- the reactant complex of the gas-phase abstraction MoOF4 + H → MoOF3 + HF, doublet: ωB97X-D3(BJ) distance between the Mo and F atoms whose bond is broken in the reaction 1.83 Å, bond order (Mayer) of the Mo–F bond broken on going from reactants to products 0.90, hydrogen–fluorine distance for the bond that the reaction forms 3.50 Å, Mayer bond order (MBO) of the H–F bond created during the reaction 0.00
- gaseous MoF4(OH)⁺, singlet, cation of: tetrafluoro(hydroxo)molybdenum: ωB97X-D3(BJ) (remark: a structure keeps a stray imaginary mode) distance between the central Mo atom and a coordinating F atom 1.785 Å, R_Mo–O 1.728 Å, min ∠F-Mo-F 85 degrees, largest fluorine–molybdenum–fluorine bond angle 148 degrees, F-Mo-O bond angle (min.) 106 degrees, largest ∠F–Mo–O 107 degrees
- TS for the homogeneous vapor-phase exchange of ligands that converts MoOF₄ and SiH₂Cl₂ into MoH(O)F₃ and SiHCl₂F, singlet path: ωB97X-D3(BJ) Mo-F distance (breaking bond) 2.04 Å, breaking-bond Mo-F MBO 0.44, Si-H distance (breaking bond) 1.56 Å, breaking-bond Si-H MBO 0.56, bond-forming Mo···H distance 1.93 Å, forming-bond Mo-H Mayer BO 0.38
- the reactant complex of the gas-phase ligand exchange MoO2F2 + Zn(C2H5)2 → MoO2(C2H5)F + Zn(C2H5)F, singlet: ωB97X-D3(BJ) distance between the Mo and F atoms whose bond is broken in the reaction 1.85 Å, bond order (Mayer) of the Mo–F bond broken on going from reactants to products 0.81, distance between the Zn and C atoms whose bond is broken in the reaction 1.97 Å, bond order (Mayer) of the Zn–C bond broken on going from reactants to products 0.91, molybdenum–carbon distance for the bond that the reaction forms 3.16 Å, Mayer bond order (MBO) of the Mo–C bond created during the reaction 0.10
- gas-phase reaction MoF6 + cyclo[NHSiH2NHSiH2] → Mo(NHSiH2NHSiH2F)F5, second reactant: a molecular model of a silazane ring of two Si; surface modeled: silicon nitride: ωB97X-D3(BJ) separation in the product of the molybdenum and fluorine atoms whose bond was cleaved 5.99 Å, Mayer bond index for the cleaved Mo-F bond in the product 0.00, new Mo–N bond length in the product 1.89 Å, Mayer bond order of the product's new molybdenum–nitrogen bond 1.32, new Si–F bond length in the product 1.60 Å, Mayer bond order of the product's new silicon–fluorine bond 1.10
- an intermediate of the gas-phase ligand exchange MoOF4 + AlCl3 → MoOClF3 + AlCl2F, singlet, with both the old and the new bonds: ωB97X-D3(BJ) distance between the Mo and F atoms whose bond is broken in the reaction 2.23 Å, bond order (Mayer) of the Mo–F bond broken on going from reactants to products 0.27, distance between the Al and Cl atoms whose bond is broken in the reaction 2.29 Å, bond order (Mayer) of the Al–Cl bond broken on going from reactants to products 0.60, molybdenum–chlorine distance for the bond that the reaction forms 2.47 Å, Mayer bond order (MBO) of the Mo–Cl bond created during the reaction 0.71
- complex of Mo(C₂H₅)F₄ with Zn(C₂H₅)F formed when MoF₅ and Zn(C₂H₅)₂ exchange ligands in the gas phase, doublet: ωB97X-D3(BJ) distance between the Mo and F atoms whose bond is broken in the reaction 2.04 Å, bond order (Mayer) of the Mo–F bond broken on going from reactants to products 0.53, distance between the Zn and C atoms whose bond is broken in the reaction 4.04 Å, bond order (Mayer) of the Zn–C bond broken on going from reactants to products 0.00, molybdenum–carbon distance for the bond that the reaction forms 2.06 Å, Mayer bond order (MBO) of the Mo–C bond created during the reaction 1.16
- reactant complex of the gas-phase reaction MoOF4 + cyclo[NHSiH2NHSiH2] → MoO(cyclo[NSiH2NHSiH2])F3 + HF, singlet; second reactant: a molecular model of a silazane ring of two Si; surface modeled: silicon nitride: ωB97X-D3(BJ) distance between the Mo and F atoms whose bond is broken in the reaction 1.85 Å, bond order (Mayer) of the Mo–F bond broken on going from reactants to products 0.89, distance between the H and N atoms whose bond is broken in the reaction 1.01 Å, bond order (Mayer) of the H–N bond broken on going from reactants to products 0.90, molybdenum–nitrogen distance for the bond that the reaction forms 2.39 Å, Mayer bond order (MBO) of the Mo–N bond created during the reaction 0.38
- the reactant complex of the gas-phase reaction MoOF4 + Si(CH3)(OSiH3)3 → MoO(CH3)F3 + SiF(OSiH3)3, singlet; second reactant: a molecular model of a methyl; surface modeled: a low-k organosilicate: ωB97X-D3(BJ) distance between the Mo and F atoms whose bond is broken in the reaction 1.86 Å, bond order (Mayer) of the Mo–F bond broken on going from reactants to products 0.87, distance between the Si and C atoms whose bond is broken in the reaction 1.83 Å, bond order (Mayer) of the Si–C bond broken on going from reactants to products 1.26, molybdenum–carbon distance for the bond that the reaction forms 3.94 Å, Mayer bond order (MBO) of the Mo–C bond created during the reaction 0.00
- the reactant complex of the gas-phase reaction MoOF4 + Si(OSiH3)3 → MoOF3 + SiF(OSiH3)3, doublet; second reactant: a molecular model of an E′ centre, which is a threefold Si with an unpaired electron; surface modeled: silica: ωB97X-D3(BJ) distance between the Mo and F atoms whose bond is broken in the reaction 1.85 Å, bond order (Mayer) of the Mo–F bond broken on going from reactants to products 0.88, silicon–fluorine distance for the bond that the reaction forms 2.94 Å, Mayer bond order (MBO) of the Si–F bond created during the reaction 0.02
- homogeneous gas-phase protolytic reaction between MoF₆ and HI producing MoF₅I and HF: ωB97X-D3(BJ) first reactant's reacting Mo–F bond length 1.82 Å, BO_Mayer(Mo–F) of the reacting bond in reactant 1 0.97, Hirshfeld charge of Mo in the first reactant 1.15 e, length of the reacting H–I bond in the second reactant 1.61 Å, Mayer bond order in reactant 2 of the H–I bond involved in the reaction 0.99
- complex of Mo(CH₃)F₅ with Al(CH₃)₂F formed when MoF₆ and Al(CH₃)₃ exchange ligands in the gas phase, singlet: ωB97X-D3(BJ) distance between the Mo and F atoms whose bond is broken in the reaction 2.10 Å, bond order (Mayer) of the Mo–F bond broken on going from reactants to products 0.42, distance between the Al and C atoms whose bond is broken in the reaction 4.23 Å, bond order (Mayer) of the Al–C bond broken on going from reactants to products 0.00, molybdenum–carbon distance for the bond that the reaction forms 2.12 Å, Mayer bond order (MBO) of the Mo–C bond created during the reaction 1.11
- product complex for MoOF₄ + HOSiH₂OSiH₂OH → MoO(OSiH₂OSiH₂OH)F₃ + HF in the gas phase, singlet; second reactant: a molecular model of a pair of neighbouring silanols; surface modeled: silica: ωB97X-D3(BJ) distance between the Mo and F atoms whose bond is broken in the reaction 2.45 Å, bond order (Mayer) of the Mo–F bond broken on going from reactants to products 0.24, distance between the H and O atoms whose bond is broken in the reaction 3.07 Å, bond order (Mayer) of the H–O bond broken on going from reactants to products 0.00, molybdenum–oxygen distance for the bond that the reaction forms 1.85 Å, Mayer bond order (MBO) of the Mo–O bond created during the reaction 0.95
- the transition state of the gas-phase reaction MoF6 + Si(OH)(NH2)3 → Mo(OSi(NH2)3)F5 + HF, singlet path; second reactant: a molecular model of a silanol on nitride; surface modeled: silicon nitride: ωB97X-D3(BJ) Mo-F distance (breaking bond) 2.20 Å, breaking-bond Mo-F MBO 0.52, H-O distance (breaking bond) 1.24 Å, breaking-bond H-O MBO 0.37, bond-forming Mo···O distance 1.97 Å, forming-bond Mo-O Mayer BO 0.80
- proton-transfer transition state of the gas-phase ligand exchange MoF₆ + CH₃CH(CH₃)OH → Mo(CH₃CH(CH₃)O)F₅ + HF, singlet path: ωB97X-D3(BJ) Mo-F distance (breaking bond) 2.24 Å, breaking-bond Mo-F MBO 0.48, H-O distance (breaking bond) 1.27 Å, breaking-bond H-O MBO 0.34, bond-forming Mo···O distance 2.01 Å, forming-bond Mo-O Mayer BO 0.79
- TS for the homogeneous vapor-phase exchange of ligands that converts MoF₆ and Al(CH₃)₃ into Mo(CH₃)F₅ and Al(CH₃)₂F, singlet path: ωB97X-D3(BJ) Mo-F distance (breaking bond) 1.92 Å, breaking-bond Mo-F MBO 0.62, Al-C distance (breaking bond) 1.98 Å, breaking-bond Al-C MBO 0.97, bond-forming Mo···C distance 3.34 Å, forming-bond Mo-C Mayer BO 0.13
- homogeneous gas-phase protolytic reaction between MoO₂F₂ and CH₃OH producing MoO₂(CH₃O)F and HF: ωB97X-D3(BJ) first reactant's reacting Mo–F bond length 1.84 Å, BO_Mayer(Mo–F) of the reacting bond in reactant 1 0.82, Hirshfeld charge of Mo in the first reactant 1.10 e, length of the reacting H–O bond in the second reactant 0.96 Å, Mayer bond order in reactant 2 of the H–O bond involved in the reaction 0.98
- gas-phase ligand-exchange reaction MoOF₄ + BH₃ → MoH(O)F₃ + BH₂F: ωB97X-D3(BJ) first reactant's reacting Mo–F bond length 1.84 Å, BO_Mayer(Mo–F) of the reacting bond in reactant 1 0.90, Hirshfeld charge of Mo in the first reactant 1.13 e, length of the reacting B–H bond in the second reactant 1.20 Å, Mayer bond order in reactant 2 of the B–H bond involved in the reaction 0.98, Hirshfeld charge on B in the second reactant 0.18 e
- gas-phase TS connecting the reactants MoOF₄ and HOSiH₂OSiH₂OH with the products MoO(OSiH₂OSiH₂OH)F₃ and HF, singlet path; second reactant: a molecular model of a pair of neighbouring silanols; surface modeled: silica: ωB97X-D3(BJ) Mo-F distance (breaking bond) 2.20 Å, breaking-bond Mo-F MBO 0.41, H-O distance (breaking bond) 1.17 Å, breaking-bond H-O MBO 0.48, bond-forming Mo···O distance 2.03 Å, forming-bond Mo-O Mayer BO 0.65
- gaseous MoF5(NCO), name: pentafluoro(isocyanato)molybdenum: ωB97X-D3(BJ) distance between the central Mo atom and a coordinating F atom 1.829 Å, R_Mo–N 1.904 Å, min ∠F-Mo-F 89 degrees, largest fluorine–molybdenum–fluorine bond angle 178 degrees, F-Mo-N bond angle (min.) 91 degrees, largest ∠F–Mo–N 180 degrees
- complex between the products MoF₅ and HF of the gas-phase MoF₆ + H abstraction reaction, doublet: ωB97X-D3(BJ) distance between the Mo and F atoms whose bond is broken in the reaction 2.38 Å, bond order (Mayer) of the Mo–F bond broken on going from reactants to products 0.21, hydrogen–fluorine distance for the bond that the reaction forms 0.94 Å, Mayer bond order (MBO) of the H–F bond created during the reaction 0.92
- the transition state of the gas-phase reaction MoOF4 + Si(OH)2(OSiH3)2 → MoO(OSi(OH)(OSiH3)2)F3 + HF, singlet path; second reactant: a molecular model of a geminal silanol; surface modeled: silica: ωB97X-V Mo-F distance (breaking bond) 2.17 Å, breaking-bond Mo-F MBO 0.45, H-O distance (breaking bond) 1.17 Å, breaking-bond H-O MBO 0.48, bond-forming Mo···O distance 2.04 Å, forming-bond Mo-O Mayer BO 0.64
- gas-phase ligand-exchange reaction MoF₆ + SiH(CH₃)₃ → MoHF₅ + SiF(CH₃)₃: ωB97X-D3(BJ) first reactant's reacting Mo–F bond length 1.82 Å, BO_Mayer(Mo–F) of the reacting bond in reactant 1 0.97, Hirshfeld charge of Mo in the first reactant 1.15 e, length of the reacting Si–H bond in the second reactant 1.49 Å, Mayer bond order in reactant 2 of the Si–H bond involved in the reaction 0.94, Hirshfeld charge on Si in the second reactant 0.36 e
- TS of the protolysis MoO₂F₂(g) + HCl(g) → MoO₂ClF(g) + HF(g), singlet path: ωB97X-D3(BJ) Mo-F distance (breaking bond) 2.04 Å, breaking-bond Mo-F MBO 0.47, H-Cl distance (breaking bond) 1.45 Å, breaking-bond H-Cl MBO 0.61, bond-forming Mo···Cl distance 2.60 Å, forming-bond Mo-Cl Mayer BO 0.53
- bimolecular gas-phase insertion step SiCl₂ + MoO₂F₂ → MoO₂(SiCl₂F)F: ωB97X-D3(BJ) first reactant's reacting Mo–F bond length 1.84 Å, BO_Mayer(Mo–F) of the reacting bond in reactant 1 0.82, Hirshfeld charge of Mo in the first reactant 1.10 e
- complex of Mo(C₂H₅)F₅ with Al(C₂H₅)₂F formed when MoF₆ and Al(C₂H₅)₃ exchange ligands in the gas phase, singlet: ωB97X-D3(BJ) distance between the Mo and F atoms whose bond is broken in the reaction 2.15 Å, bond order (Mayer) of the Mo–F bond broken on going from reactants to products 0.43, distance between the Al and C atoms whose bond is broken in the reaction 3.49 Å, bond order (Mayer) of the Al–C bond broken on going from reactants to products 0.00, molybdenum–carbon distance for the bond that the reaction forms 2.14 Å, Mayer bond order (MBO) of the Mo–C bond created during the reaction 1.09
- gas-phase reaction MoOF4 + SiH3OH → MoO(OSiH3)F3 + HF, second reactant: a molecular model of a lone silanol, in its smallest model; surface modeled: silica: ωB97X-D3(BJ) first reactant's reacting Mo–F bond length 1.84 Å, BO_Mayer(Mo–F) of the reacting bond in reactant 1 0.90, Hirshfeld charge of Mo in the first reactant 1.13 e, length of the reacting H–O bond in the second reactant 0.96 Å, Mayer bond order in reactant 2 of the H–O bond involved in the reaction 0.94
- the gas-phase ligand exchange MoF6 + BH3 → MoHF5 + BH2F: ωB97X-D3(BJ) first reactant's reacting Mo–F bond length 1.82 Å, BO_Mayer(Mo–F) of the reacting bond in reactant 1 0.97, Hirshfeld charge of Mo in the first reactant 1.15 e, length of the reacting B–H bond in the second reactant 1.20 Å, Mayer bond order in reactant 2 of the B–H bond involved in the reaction 0.98, Hirshfeld charge on B in the second reactant 0.18 e